DFT results

Crystal	System	Method	Remark	Result
subsurface H interstitial at the Si-terminated PtSi(011) surface	axes b < a < c, 1.3 H atoms/nm², most stable site 2.37 to 4.73 Å deep	r2SCAN+rVV10 on rescaled rev-vdW-DF2 geometries	the same calculation in rev-vdW-DF2 missed its lab check on pure metals	H solution energy relative to half a gas-phase H2 molecule (negative if exothermic) 1.45 eV
subsurface N_i beneath Al/Ir-terminated IrAl(110)	2.0 N atoms/nm², most stable site 2.15 to 4.3 Å deep	r2SCAN+rVV10 on rescaled rev-vdW-DF2 geometries	the same calculation in rev-vdW-DF2 missed its lab check on pure metals; a whole plane shifted sideways, so it may depend on the slab's size	formation energy of absorbed N from gas-phase NH3 with 3/2 H2(g) as by-product (negative means exothermic) 4.44 eV; ΔE relative to on-surface N 3.27 eV
subsurface interstitial H under the Si-terminated MnP-type RhSi(011) surface	axes b < a < c, 1.3 H atoms/nm², most stable site up to 2.15 Å deep	RPBE on rescaled rev-vdW-DF2 geometries	the same calculation in rev-vdW-DF2 missed its lab check on pure metals	H solution energy relative to half a gas-phase H2 molecule (negative if exothermic) 0.69 eV; ΔE relative to on-surface H 0.80 eV
subsurface interstitial H under the Al/Rh-terminated RhAl(110) surface	1.3 H atoms/nm², most stable site 2.15 to 4.3 Å deep	rev-vdW-DF2	this method missed its lab check on pure metals	H solution energy relative to half a gas-phase H2 molecule (negative if exothermic) 1.10 eV; ΔE relative to on-surface H 1.56 eV
subsurface interstitial C under the Al/Co-terminated CoAl(110) surface	1.5 C atoms/nm², most stable site 2.15 to 4.3 Å deep	BEEF-vdW on rescaled rev-vdW-DF2 geometries	the same calculation in rev-vdW-DF2 missed its lab check on pure metals; a whole plane shifted sideways, so it may depend on the slab's size	absorption energy E_abs (C from gaseous CH4 minus 2 H2, negative values exothermic) 4.09 eV; ΔE relative to on-surface C 2.27 eV
subsurface B interstitial at the Si-terminated TaSi2(10-12) surface	1.0 B atoms/nm², most stable site 2.15 to 4.3 Å deep	r2SCAN+rVV10 on rescaled rev-vdW-DF2 geometries	the same calculation in rev-vdW-DF2 missed its lab check on pure metals	formation energy of absorbed B from gas-phase BH3 with 3/2 H2(g) as by-product (negative means exothermic) -0.29 eV; ΔE relative to on-surface B 0.67 eV
subsurface S_i beneath Al/Sc-terminated Al3Sc(111)	1.1 S atoms/nm², most stable site up to 2.15 Å deep	rev-vdW-DF2	this method missed its lab check on pure metals; metastable, as a structure with a displaced host atom lies over 1 eV lower	ΔE_abs of S vs. gas-phase H2S − H2 (negative = exothermic) 0.16 eV; ΔE relative to on-surface S 2.40 eV
subsurface interstitial O under the ferromagnetic Co(0001) surface	2.1 O atoms/nm², most stable site 2.15 to 4.3 Å deep	RPBE on rescaled rev-vdW-DF2 geometries	the same calculation in rev-vdW-DF2 missed its lab check on pure metals	ΔE_abs of O vs. gas-phase H2O − H2 (negative = exothermic) 2.65 eV; ΔE relative to on-surface O 2.65 eV
subsurface interstitial N under the Ta(110) surface	1.6 N atoms/nm², most stable site 2.15 to 4.3 Å deep	r2SCAN+rVV10 on rescaled rev-vdW-DF2 geometries	the same calculation in rev-vdW-DF2 missed its lab check on pure metals	formation energy of absorbed N from gas-phase NH3 with 3/2 H2(g) as by-product (negative means exothermic) -2.02 eV; ΔE relative to on-surface N 0.31 eV
subsurface B_i below the stepped Mo(321) surface	1.8 B atoms/nm², most stable site 2.15 to 4.3 Å deep	r2SCAN+rVV10 on rescaled rev-vdW-DF2 geometries	the same calculation in rev-vdW-DF2 missed its lab check on pure metals	formation energy of absorbed B from gas-phase BH3 with 3/2 H2(g) as by-product (negative means exothermic) 0.55 eV; ΔE relative to on-surface B 1.86 eV
subsurface oxygen occupying an interstitial position in Cu(110)	1.8 O atoms/nm², most stable site 2.15 to 4.3 Å deep	BEEF-vdW on rescaled rev-vdW-DF2 geometries	the same calculation in rev-vdW-DF2 missed its lab check on pure metals	ΔE_abs of O vs. gas-phase H2O − H2 (negative = exothermic) 2.44 eV; ΔE relative to on-surface O 1.67 eV
subsurface N_i below the stepped Ir(211) surface	1.4 N atoms/nm², most stable site up to 2.15 Å deep	rev-vdW-DF2	this method missed its lab check on pure metals	formation energy of absorbed N from gas-phase NH3 with 3/2 H2(g) as by-product (negative means exothermic) 2.46 eV; ΔE relative to on-surface N 2.25 eV